Computed values

At the HSE06@PBE level, In3GaO6 (R3, #146) shows a theoretical bandgap of 2.68 eV.

At the LDA level, Au3Ag3Sn2 (Pmm2, #25) (+1.6% uniaxial strain along [010], other dimensions held) shows a theoretical bandgap of 0.00 eV.

According to PBE, Hf4TiO10 (C2/m, #12) has a theoretical bandgap of 1.86 eV.

According to PBE0@PBE, Cd2ZnTe3 (Cmc21, #36) (+2% biaxial strain in the (010) plane, other dimensions held) has a theoretical bandgap of 2.08 eV.